| formula | case | functional | remark | log10(k1/s⁻¹), forward step, T = 200 °C | log10(k1/s⁻¹), forward step, T = 300 °C | log10(k1/s⁻¹), forward step, T = 400 °C |
|---|---|---|---|---|---|---|
| decomposition of MoOBr2* to MoOBr* + Br* over silicon-terminated Mo3Si(110) with preadsorbed oxygen (11.8 atoms/nm²) | 1.35 nm² of surface per periodic cell | harmonic transition-state theory on optB88-vdW//rev-vdW-DF2 | the same calculation in rev-vdW-DF2 missed its lab check on clean surfaces' barriers; the surface itself rearranges; the layer rearranges into a higher form than its reference, and a lower one may exist; the layer has a lower arrangement that the search missed; the saddle has no imaginary mode on a rigid slab | 11.4 | 11.5 | 11.7 |